| Compound | Case | Method | Total magnetic moment per atom [μB/atom] |
|---|---|---|---|
| Br₃ClCr₂I₂ | atomically thin sheet, -0.5% in-plane biaxial strain | HSE06 | 0.75 |